DFT results

* Cl/Si(001)-(2×1) (fully covered apart from the reacting sites), band of the bend of SiH bonded to three Si (2 modes per cell) at the reacting site after the step H2Se(g) → SeH* + H* (at the two atoms of one dimer (bare Si and bare Si)), 2.4 nm² supercell: r²SCAN+rVV10 (remark: the product may have lower forms) harmonic band position averaged over modes with intensities as weights 612 cm⁻¹, ν̃_harm with H replaced by ²H 457 cm⁻¹
* OH-terminated α-cristobalite SiO2(101) with 4.9 single Si-OH groups per nm², band of the O-H stretch of OH bonded to Si (the lower in wavenumber of 2 such; one mode per cell) at the reacting site after the step O-H* + SiH2I2 → O-SiH2I* + HI, 1.6 nm² supercell: rev-vdW-DF2 (remark: such values missed their lab check in r2SCAN+rVV10; the product may have lower forms) ν̃_harm 3542 cm⁻¹